Computed values

GaCs₂Cl₅ (I4mm, #107)
functional: r2SCAN
remark: without LO-TO splitting
highest Γ-point phonon frequency: 344 1/cm

Ta2Nb2GeSi (P4mm)
functional: PET-OMat-S (machine-learned potential)
remark: without LO-TO splitting
highest Γ-point phonon frequency: 381 1/cm

Li₂KF₃ (Immm, #71), -0.8% isotropic strain within the (010) plane
functional: PET-MAD-S 1.6 (machine-learned potential)
remark: without LO-TO splitting
highest Γ-point phonon frequency: 507 1/cm

AuAgSr₂O₄ (C2/m, #12), +0.5% isotropic strain within the (100) plane
functional: PBEsol
remark: without LO-TO splitting
highest Γ-point phonon frequency: 555 1/cm

In2GaSbAs2 (I-4m2)
functional: PET-MAD-S 1.6 (machine-learned potential)
remark: without LO-TO splitting
highest Γ-point phonon frequency: 236 1/cm

RhK₂O₂F (P3̄m1, #164)
functional: r2SCAN
remark: without LO-TO splitting
highest Γ-point phonon frequency: 516 1/cm

AlCuNiTi (F4̄3m, #216), 8 GPa
functional: PBEsol
remark: without LO-TO splitting
highest Γ-point phonon frequency: 337 1/cm

HgSr₂O₂Br₂ (C2/m, #12)
functional: PBEsol
remark: without LO-TO splitting
highest Γ-point phonon frequency: 590 1/cm

Mg₄CsPAs₂ (P4/mmm, #123), +1% isotropic strain within the (100) plane
functional: MACE-MPA-0 (machine-learned potential)
remark: without LO-TO splitting
highest Γ-point phonon frequency: 280 1/cm

ordered Ta₀.₈Nb₀.₂N (P6̄m2, #187)
functional: PBEsol
remark: without LO-TO splitting
highest Γ-point phonon frequency: 628 1/cm

HfRhPdSn (F-43m), on the lattice of HfRhNiSn
functional: SevenNet-0 (machine-learned potential)
remark: without LO-TO splitting
highest Γ-point phonon frequency: 164 1/cm

Cs₂H₂FBr₃ (Fmm2, #42), fixed Cs₂H₂FCl₃ cell
functional: PET-MAD-S 1.6+D3(BJ) (machine-learned potential)
remark: without LO-TO splitting
highest Γ-point phonon frequency: 2941 1/cm

Al₃InP₂Sb₂ (R3m, #160), +1.5% isotropic strain within the (0001) plane
functional: PET-OMat-S (machine-learned potential)
remark: without LO-TO splitting
highest Γ-point phonon frequency: 416 1/cm

Ni₂Co (I4/mmm, #139), -0.5% isotropic strain within the (001) plane
functional: r2SCAN
remark: without LO-TO splitting
highest Γ-point phonon frequency: 289 1/cm

Al₂ZnSiP₄ (I4̄2m, #121)
functional: PBEsol
remark: without LO-TO splitting
highest Γ-point phonon frequency: 472 1/cm

Ba2Rh (Fm-3m), on the lattice of Sr2Rh
functional: optB88-vdW
remark: without LO-TO splitting
highest Γ-point phonon frequency: 109 1/cm

AlAuMo (I4mm, #107)
functional: PBEsol
remark: without LO-TO splitting
highest Γ-point phonon frequency: 320 1/cm

TiNb2Mo3 (Cmmm)
functional: r2SCAN
remark: without LO-TO splitting
highest Γ-point phonon frequency: 267 1/cm

RuNaF₆ (R3̄, #148), +1% isotropic strain within the (0001) plane
functional: PET-OMat-S (machine-learned potential)
remark: doubtful: it relaxed to a cell whose proportions differ from the given one's by over 8%; without LO-TO splitting
highest Γ-point phonon frequency: 634 1/cm

In2GaTeSe2 (P3m1), +1.6% uniaxial strain along [11-20], other dimensions held
functional: r2SCAN+D3(BJ)
remark: without LO-TO splitting
highest Γ-point phonon frequency: 256 1/cm

Ca₂SF₂ (P3̄m1, #164), +4.5% shear, axes [0001] and [11̄00]
functional: vdW-DF2
remark: without LO-TO splitting
highest Γ-point phonon frequency: 322 1/cm

γ-CuTi, -3% isotropic strain within the (110) plane
functional: EAM (force field)
remark: without LO-TO splitting
highest Γ-point phonon frequency: 296 1/cm

AgRhMg₄ (P4/mmm, #123), 1.5 GPa
functional: PBEsol
remark: without LO-TO splitting
highest Γ-point phonon frequency: 346 1/cm

Al₃In₃NP₅ (P3m1, #156), 1.5 GPa
functional: N12
remark: without LO-TO splitting
highest Γ-point phonon frequency: 528 1/cm